DFT results

tantalum metal (Ta) (Im-3m, #229), P_Ta at the 1/2⟨111⟩ screw dislocation, b = 1/2⟨111⟩, ξ ∥ ⟨111⟩, defect repeated periodically every 8.5 Å along the line
functional: GGA-PBEsol
nearest-neighbor distance of P at the dislocation core: 2.61 angstrom
Löwdin charge on P at the dislocation core: -0.13 e
distance r from the core center, most stable site: 1.9 angstrom
Voronoi excess volume of its most favourable core site before segregation: 2.5 %